Calculated properties

compound, symmetry, system, method, remark, result
Sn3Te2I2, C2/m, -, rVV10, -, lowest optical phonon frequency at Γ (imaginary shown as negative) 33.34 cm-1
TiMo3, Fm-3m, -, rev-vdW-DF2, -, lowest optical phonon frequency at Γ (imaginary shown as negative) 203.4 cm-1
AgPN2, I-42d, pressurized to 16 GPa, DFT (PBEsol), -, lowest optical phonon frequency at Γ (imaginary shown as negative) 101.0 cm-1; mean electronic dielectric constant ε_∞ 6.171; polarization-averaged long-wavelength refractive index 2.484; Δn (n_e − n_o) -0.081
Ti2Au3, P4/nmm, -, DFT (r2SCAN), -, lowest optical phonon frequency at Γ (imaginary shown as negative) 49.66 cm-1
GeF4, I-43m, -, rVV10, -, lowest optical phonon frequency at Γ (imaginary shown as negative) 132.8 cm-1
CaLa2TiO6, R-3, -, DFT (PBEsol), -, lowest optical phonon frequency at Γ (imaginary shown as negative) 55.61 cm-1
Ag3AuTeSe, R3, +1.6% biaxial strain in the (0001) plane, DFT (PBEsol), -, lowest optical phonon frequency at Γ (imaginary shown as negative) 45.34 cm-1
CoTe, P6_3/mmc, -, DFT (LDA), -, lowest optical phonon frequency at Γ (imaginary shown as negative) 117.5 cm-1
KCu3Se2, P-3m1, -, DFT (PBEsol), doubtful: two programs disagree under PBEsol, lowest optical phonon frequency at Γ (imaginary shown as negative) 45.24 cm-1
Tl7Sn3, C2/m, -, DFT (PBEsol), -, lowest optical phonon frequency at Γ (imaginary shown as negative) 22.18 cm-1
Zn4PbGeO8, F-43m, -, PET-MAD-S 1.6 (machine-learned potential), -, lowest optical phonon frequency at Γ (imaginary shown as negative) 88.10 cm-1
Tl2ICl, Amm2, +0.5% biaxial strain in the (001) plane, DFT (LDA), -, lowest optical phonon frequency at Γ (imaginary shown as negative) 13.91 cm-1